DFT results

Crystal	Space group	System	Method	Remark	Result
FeCo3PtNi3	P4mm	+2% uniaxial strain along [001]	r2SCAN	-	density of states within about 0.2 eV of the Fermi level 0.804 states/eV per atom; spin polarisation near the Fermi level -67.34 %; largest spin moment on one atom 3.245 μB
SnPtS₂Se₂	#156	[112̄0]–[0001] shear strain: +3.38%	rev-vdW-DF2	doubtful: the gap is so narrow that the bands may be crossed or inverted	calculated smallest direct gap 1.239 eV
HfZrRuN3	P21/m	on the lattice of HfZrNbN3	revTPSS	doubtful	density of states within about 0.4 eV of the Fermi level 0.362 states/eV per atom
HfSn₃S₈	#166	-	mBJ	-	hole mass (harmonic mean over directions) 1.323 m_e